Computed values

Compound, Space group, Case, Theory, Remark, Result
NaCl-type MnN, -, "W-for-Mn substitution (WMn), 1 of 16 replaced", r²SCAN, not the ground state, density of states within about 0.4 eV of the Fermi level 0.382 states/eV per atom; spin polarisation near the Fermi level 47.80 %; net spin moment of the cell 56.32 μB; largest spin moment on one atom 3.578 μB
Ni1 Rh2 S4, #141, "Br-for-S substitution (BrS), 1 of 16 replaced", GGA-PBEsol, -, density of states within about 0.4 eV of the Fermi level 0.556 states/eV per atom
MgV2O4, Imma, "Ag substituting for Mg, 1 in 4", optB88-vdW, -, density of states within about 0.4 eV of the Fermi level 0.431 states/eV per atom; spin polarisation near the Fermi level 94.05 %; net spin moment of the cell 15 μB; largest spin moment on one atom 2.012 μB
A15 W3Si, #223, "neutral vacancy on the W sublattice (VW), supercell size: 32 atoms", r²SCAN+D3(BJ)+SOC, -, density of states within about 0.4 eV of the Fermi level 0.422 states/eV per atom
LaHfAu2Ga2, Amm2, "neutral Ga vacancy, 24-atom cell", GGA-PBEsol, "doubtful: the average over energy may be far from the value at the Fermi level itself, and can even change the other way", density of states within about 0.4 eV of the Fermi level 0.676 states/eV per atom
ScIrRh6, Fm-3m, "Lu substituting for Sc, 1 in 4", rMS-RPBEl, -, density of states within about 0.4 eV of the Fermi level 0.871 states/eV per atom
Ta3TiC2Sn2, P3m1, "neutral C vacancy (next to 6 Ta), 32-atom cell", HSE06, -, density of states within about 0.4 eV of the Fermi level 0.419 states/eV per atom
Al1 Hf3 N1, #63, "Ca-for-Hf substitution (CaHf) (14-fold site), with 5.56% calcium", GGA-PBEsol, -, density of states within about 0.4 eV of the Fermi level 0.518 states/eV per atom